Computed values

## HBr on Si(111) terminated by one OH group per surface Si atom, coverage 0.87 per nm², intact
ωB97M-V//r2SCAN+rVV10 results
remark: not checked against measurements; an idealized termination; at best metastable, as a reacted form is lower in r2SCAN+rVV10
energy of adsorption, negative when adsorption is favorable: -0.21 eV

## Mn5/MoS2 monolayer, freestanding, with 1 in 16 top S atoms vacant, lowest form found, unreacted with the surface
DFT-PBEsol results
remark: the same calculation in r2SCAN+rVV10 missed its lab check; rests on an intact structure that is metastable against reacting with the surface
per-atom atomization energy of the supported cluster, to free atoms and the bare surface: 3.09 eV

## HCOO overlayer on Ir(100), 1.19 nm² cell
RPBE//rev-vdW-DF2 results
average formation energy ΔE_form per adsorbed species at 8.4 adsorbates/nm², with gaseous H2O, CH4 and H2 as references: 2.46 eV
average formation energy ΔE_form per adsorbed species at 10.1 adsorbates/nm², with gaseous H2O, CH4 and H2 as references: 3.09 eV

## Ru(0001) (clean surface), P atom (bonded to 3 Cl, and to Ru of the surface) of intact adsorbed PCl3, coverage 0.99 per nm²
r2SCAN ΔSCF on r2SCAN+rVV10 geometries results
remark: not checked against measurements; at best metastable, as a reacted form is lower
XPS chemical shift of P 2p3/2 vs. P bonded to 3 Cl in PCl3(g) (adsorbate-free surface work function added): -3.47 eV
phosphorus 2p3/2 chemical shift (initial-state part, relative to phosphorus bonded to 3 Cl in PCl3 vapour, after adding the work function of the surface without adsorbates): 0.56 eV
final-state (FS) term of the P 2p3/2 CLS (ref. P bound to 3 Cl in PCl3 gas, adsorbate-free surface WF added): -4.03 eV